## RbHS (space group P2_1/m), (010) surface, 10.1 Å thin film
PBEsol+D3(BJ) results
remark: doubtful: it includes the strain energy of another functional's geometry
γ_surf: 0.3 J/m^2

## CaSe2O5 (space group C2/c), (001) surface, 13.4 Å film
MACE-MPA-0 (machine-learned potential) results
γ_surf: 0.2 J/m^2